r2SCAN+rVV10 predicts that tungsten dibromide dioxide in Fmm2 has a volume of 22.2 Å³ per atom.